DFT results

crystal	space group	case	theory	remark	result
gaseous AsF4	-	name: arsenic tetrafluoride	ωB97M-V without VV10//ωB97X-D3(BJ)	not checked against measurements	α_iso (static, electronic) 4.98 Å^3
an isolated pair of neutral Mn and Sn atoms	-	lowest electronic state found, spin-unrestricted	scalar-relativistic MP2	unlike r2SCAN's	number of excess majority-spin electrons at a distance of 1.1 Å 3; number of excess majority-spin electrons at a distance of 1.4 Å 5; number of excess majority-spin electrons at a distance of 1.6 Å 3
gas-phase dissociation WO2(OH)(OtBu) → WO2(OH) + OtBu	-	-	ωB97M-V//ωB97X-D3(BJ)	not checked against measurements	dissociation energy at 0 K 4.79 eV
Si(100)-(2×1), with one F on each dimer atom	-	etch step (*Si)2GeF2 → the surface without it + GeF2(g) (GeF2 leaving; once the site has reacted with 1 F2; Ge in place of the reacting Si atom), 1.18 nm² cell	rev-vdW-DF2//r²SCAN+rVV10	r2SCAN+rVV10 missed its lab check on barriers	activation barrier 1.60 eV; reverse activation barrier relative to the adsorbed products 0.28 eV; Ea,overall (largest rise from any state to a later one, incl. desorption) 1.75 eV
initially unpassivated, dimerized germanium (100) in the buckled p(2×2) structure, after adsorbing 7.8 fluorine atoms per nm²	-	reaction F(g) → F(surface), 1.28 nm² cell	r²SCAN+rVV10	this method missed its lab check on metals; a rebuilt layer, which a real surface needn't reach	mean ΔE_rxn from zero up to this coverage -4.56 eV
Ru/TiN(100) (single adatom, bare surface)	-	-	transition-state theory on r²SCAN+rVV10	this method missed its lab check on barriers	Γ_hop per path in the easiest direction at 25 °C 750000 s⁻¹; Γ_hop per path in the easiest direction at 100 °C 1.4e+07 s⁻¹; Γ_hop per path in the easiest direction at 250 °C 4.1e+08 s⁻¹; Γ_hop per path in the easiest direction at 400 °C 2.6e+09 s⁻¹
uncoated Cu2O(111) substrate	-	ordered monolayer of the sulfonic acid C4H10O3S (R-SO3H → RSO3* + H*, R = butyl, H* on a surface anion), 4.84 molecules per nm², 3 per cell	BEEF-vdW on rev-vdW-DF2 geometries	not checked against measurements; a non-stoichiometric surface may be more stable; not every molecule is bonded to the surface; protons moved, so the layer isn't quite the equation's product; includes a rearrangement of the surface	per-molecule reaction energy ΔEr (from the uncoated surface and gaseous reactant, ΔEr < 0 favorable) -1.52 eV
Cu	Fm-3m	Ta_Cu-H_i pair, 108-site supercell, 4.05 Å apart, sharing 1 host neighbour, H beside 6 Cu	RPBE on rescaled r²SCAN geometries	not checked against measurements	E_bind (> 0 attractive, < 0 repulsive) 0.043 eV